Calculated properties

Calculations on the transition state of the gas-phase protolysis Ti(CH3CH(CH3)O)4 + HCl → Ti(CH3CH(CH3)O)3Cl + CH3CH(CH3)OH (on the singlet potential energy surface) with ωB97X-D3(BJ) yield a bond-forming H···O distance of 1.18 angstrom and a Mayer's bond order for the nascent hydrogen-oxygen bond of 0.44. Calculations on the transition state of the gas-phase reaction MoCp2 + Si(OH)(OSiH3)3 → MoH(OSi(OSiH3)3)Cp2 (singlet path; second reactant: a molecular model of a lone silanol; surface modeled: silica) with ωB97X-D3(BJ) yield a length of the breaking H–O bond of 1.19 angstrom, a breaking-bond H-O MBO of 0.43, a bond-forming Mo···H distance of 1.81 angstrom, a Mayer's bond order for the nascent molybdenum-hydrogen bond of 0.43, a bond-forming Mo···O distance of 2.22 angstrom and a Mayer's bond order for the nascent molybdenum-oxygen bond of 0.26.